Simulation summary

crystal & system & theory & remark & result \\
\hline
β-Si$_{3}$N$_{4}$ & vacancy–titanium defect pair (V$_{\mathrm{N}}$–Ti$_{\mathrm{Si}}$), charge -1, on the N site with 3 Si at 1.73 Å, atom: N with 2 Si at 1.69 to 1.70 Å and 1 Ti at 1.96 Å, 2.0 Å from the defect & r2SCAN & the vacancy's electrons may be shared out unevenly & ground-state partial charge on nitrogen from Bader analysis -2.11 e; change in N Bader charge relative to the perfect crystal 0.20 e \\
dried non-crystalline SiO$_{2}$ with strained, surface-exposed Si and free OH at an areal density of 1.4 nm⁻² & N atom (bonded to 2 C and Hf; accepting an H bond from O) of intact adsorbed Hf(NEtMe)4, surface concentration Γ = 0.69 nm⁻² & r2SCAN on r2SCAN+rVV10 geometries & one small patch, and a learned potential made the glass; the surface is metastable, as it has a lower form; at best metastable, as a reacted form is lower & initial-state Bader charge of N (no core hole) -1.29 e; Bader charge of N with the core hole (hole charge included) -1.19 e; adsorbate's uptake of Bader electrons in response to core ionisation (overstates the charge transfer) 0.11 \\